Crystal; Symmetry; Theory; Density of states within about 0.4 eV of the Fermi level [states/eV per atom]; Spin polarisation near the Fermi level [%]; Largest spin moment on one atom [μB]
VScO₂Br₂; Pmm2; TASK; 0.336; 100; 2.051